PBEsol on HSE06 geometries gives Nb on Zr's site next to Si on Zr's site in monoclinic ZrO2 (P21/c) (charge -1, spin 1, about C1 symmetry, nucleus: Nb with 7 O at 2.15 to 2.30 Å, part of the defect and with the most spin) (remark: transition-metal guests' couplings missed their lab check; the orbital term is left out, and may be large) an anisotropic hyperfine constant b of ⁹³Nb (A∥ = a + 2b) of 25.1 MHz.